When BaOs2P2 (I4/mmm) is calculated with anisotropic Eliashberg theory in r2SCAN, the T_c (anisotropic Eliashberg, r2SCAN) is 0.0 K.

When Cu3Tl2Ga10 (I4/mmm) is calculated with anisotropic Eliashberg theory in r2SCAN, the T_c (anisotropic Eliashberg, r2SCAN) is 2.7 K.

We ran anisotropic Eliashberg theory in r2SCAN on RbK7ZnSn (P3m1) and found that its T_c (anisotropic Eliashberg, r2SCAN) is 0.0 K.

We ran anisotropic Eliashberg theory in r2SCAN on YPtSi3 (I4mm) and found that its T_c (anisotropic Eliashberg, r2SCAN) is 5.9 K.